Calculated properties

PET-MAD-S 1.6 (machine-learned potential) gives Fr2RbBiF6 [Fm-3m] a formation energy of -2.8 eV per atom. r2SCAN+rVV10 predicts that Sc3O [R-3c] (remark: doubtful: it includes the strain energy of another functional's geometry) has a formation energy of -1.6 eV per atom. r2SCAN+D3(BJ) predicts that BeCdSi2P4 [I-4] has a formation energy of -0.3 eV per atom. hybrid DFT (HSE06) gives AlZrSiN [P63mc] (remark: doubtful: it includes the strain energy of another functional's geometry) a formation energy of -0.3 eV per atom. DFT-PBEsol predicts that Ga2AlP2As [I-4m2] has a formation energy of -0.4 eV per atom. RPA@r2SCAN gives Hf4BN3 [Pm-3m] a formation energy of -1.5 eV per atom. DFT (LDA) gives WCoP [P-62m] (remark: doubtful: it includes the strain energy of another functional's geometry) a formation energy of -0.6 eV per atom. DFT-PBEsol predicts that Cr2Sn [I4/mmm] has a formation energy of 0.3 eV per atom.